First-principles data

At the vdW-DF3-opt2 level, tetragonal Zn2PdMg3 in P4/mmm (remark: doubtful: it includes the strain energy of another functional's geometry) shows a formation energy from the elements of -0.32 eV atom⁻¹. At the HSE06 level, monoclinic Sc5Y3O4 in C2 shows a formation energy from the elements of -1.97 eV atom⁻¹. According to revTPSS, rhombohedral SnHg4S4Te in R3m (remark: doubtful: it includes the strain energy of another functional's geometry) has a formation energy from the elements of -0.08 eV atom⁻¹. According to r2SCAN, monoclinic MgCa3BaTe5 in Cm has a formation energy from the elements of -1.73 eV atom⁻¹. At the LDA level, orthorhombic Mg4SrBa in Imm2 (remark: doubtful: it includes the strain energy of another functional's geometry) shows a formation energy from the elements of -0.03 eV atom⁻¹. According to LDA, Cu3Au-type InPt3 has a formation energy from the elements of -0.38 eV atom⁻¹. At the LDA level, triclinic TiZrHfTe3S3 in P1 (remark: doubtful: it includes the strain energy of another functional's geometry) shows a formation energy from the elements of -1.17 eV atom⁻¹. At the optPBE-vdW level, trigonal Hf3S3Se2Te in P3m1 shows a formation energy from the elements of -1.47 eV atom⁻¹. At the MS-B86bl level, hexagonal TiNbZrN3 in P6322 shows a formation energy from the elements of -1.12 eV atom⁻¹. At the HSE06 level, tetragonal Sn4AuNi in P4/mmm shows a formation energy from the elements of -0.09 eV atom⁻¹. At the r2SCAN+SOC level, SrP3 in C2/m (remark: doubtful: it includes the strain energy of another functional's geometry) shows a formation energy from the elements of -0.78 eV atom⁻¹. At the r2SCAN+SOC level, trigonal Li2GeSTe2 in P3m1 shows a formation energy from the elements of -0.55 eV atom⁻¹. In experiments on Ca3SiO5 (phase not stated), the formation enthalpy is -688.1 kcal/mol (single crystal, 298 K). At the TM level, cubic Ca3SiO5 (tricalcium silicate) in P-43m shows a formation energy from the elements of -3.04 eV atom⁻¹. According to rVV10, WReS3Se in P3m1 has a formation energy from the elements of -0.54 eV atom⁻¹. According to PET-OMat-S (machine-learned potential), orthorhombic GaZnPt6 in Cmmm has a formation energy from the elements of -0.31 eV atom⁻¹. According to r2SCAN+SOC, VTi2SiC4 in P3m1 has a formation energy from the elements of -0.22 eV atom⁻¹. According to r2SCAN-L, hexagonal Ga2CuAgO4 in P-6m2 has a formation energy from the elements of -1.43 eV atom⁻¹. At the r2SCAN+rVV10 level, tetragonal TlNiMg4 in I422 shows a formation energy from the elements of 0.01 eV atom⁻¹. At the WC level, tetragonal Li4Rb4Te3Se in I4mm (remark: doubtful: it includes the strain energy of another functional's geometry) shows a formation energy from the elements of -1.09 eV atom⁻¹. At the r2SCAN+D3(BJ) level, monoclinic ZrTe2Cl2 in C2/m shows a formation energy from the elements of -1.36 eV atom⁻¹. According to PET-OMat-S (machine-learned potential), monoclinic CdZnMg2Se4 in Cm has a formation energy from the elements of -0.95 eV atom⁻¹. At the PET-OMAD-S (machine-learned potential) level, BaCaH2N2 in I41md shows a formation energy from the elements of -0.69 eV atom⁻¹. At the SG4 level, trigonal Al3AuP4 in P3m1 shows a formation energy from the elements of -0.25 eV atom⁻¹. At the TM level, hexagonal Na2Cs4PAs in P-6m2 (remark: doubtful: it includes the strain energy of another functional's geometry) shows a formation energy from the elements of -0.31 eV atom⁻¹.